First-principles data

| Formula | Space group | Case | Method | K$_{0}$ [GPa] |
|---|---|---|---|---|
| NaAg2SrTe4 | P4mm | no spin | r2SCAN+rVV10 | 37 |
| B$_{2}$BeCrV | P4$_{2}$/mnm, no. 136 | spin polarization neglected | DFT-r2SCAN | 259 |
| Al$_{9}$N$_{7}$O$_{3}$ | R3m, no. 160 | - | DFT-r2SCAN | 211 |
| Cd$_{2}$Se$_{4}$Th | Cccm, no. 66 | - | r2SCAN+rVV10 | 65 |
| wurtzite-derived Mg$_{2}$N$_{3}$P | - | - | DFT-PBE | 149 |
| AgS3I | Pmna | - | r2SCAN+rVV10 | 23 |
| α-FHoS | - | - | DFT-PBE | 109 |
| Ir$_{2}$PdSn$_{3}$Y$_{3}$ | P-62m, no. 189 | - | DFT-r2SCAN | 118 |
| AlLiS$_{2}$ | Pna2$_{1}$, no. 33 | - | DFT-r2SCAN | 48 |
| GeVZr | I4/mmm, no. 139 | - | DFT-r2SCAN | 156 |
| TlAgTe | Pnma | - | r2SCAN+rVV10 | 44 |
| Cs$_{3}$I$_{4}$Rb | Pm-3m, no. 221 | - | r2SCAN+rVV10 | 11 |
| quadruple perovskite CaCu3Fe4O12 | Im-3 | - | r2SCAN+U | 200 |
| Yb3Pd4Ge4 | Immm | - | DFT-PBE | 97 |
| K2NaBi | P63/mmc | - | r2SCAN+rVV10 | 15 |
| RbCuNpS3 | Cmcm | - | DFT-r2SCAN | 36 |